Ge4TeSSe6 in P3m1 / rVV10 (remark: doubtful: the cell and its end members may not have kept one structure) / excess enthalpy over a mechanical mixture of P-3m1 Ge₂SSe₃ and P-3m1 Ge₂TeSe₃: 10.04 meV/atom